According to PBEsol on rescaled r²SCAN geometries, a substrate-free layer, 0.7 nm thick, parallel to the (10-10) plane of Ru (#194) (ordered chlorine adlayer of 8.7 atoms per nm² on top of a slab of 6 atomic layers, each face cut at a plane of ruthenium 0.78 Å above the next plane) (remark: functionals differ widely on its moments) has a highest atom-resolved magnetic moment of 0.00 Bohr magnetons.